First-principles data

With HSE06, we obtain for NbOCl3 (Pna21) a calculated band gap of 3.69 eV.